Compound  Symmetry  Case  Theory  Energy relative to the unstrained structure [meV per atom]  Mean in-plane stress (negative in compression) [GPa]
K5AgS3  P-62m  +1.5% biaxial strain in the (0001) plane  GGA-PBEsol  2.400  0.817